DFT results

We ran r2SCAN+rVV10//rev-vdW-DF2 on MoOI₃ on O-precovered Mo(110) (8.0 O/nm²) (surface cell area 1.12 nm²) (remark: the same calculation in rev-vdW-DF2 missed its lab check on clean surfaces; the layer rearranges into a higher form than its reference, and a lower one may exist; an adsorbed state may be short-lived) and found that its change in adsorption energy from the clean surface (positive if weaker) is 2.44 eV.
When Ru(cyclo[CCHCHCHCH]) adsorbed on Ru(0001) precovered with 3.9 N per nm² (surface cell area 1.02 nm²) is calculated with RPBE//rev-vdW-DF2 (remark: the same calculation in rev-vdW-DF2 missed its lab check on clean surfaces; the layer rearranges into a higher form than its reference, and a lower one may exist; the search may have missed a lower arrangement of the layer; it binds differently on the clean surface), the change in adsorption energy from the clean surface (positive if weaker) is 0.31 eV.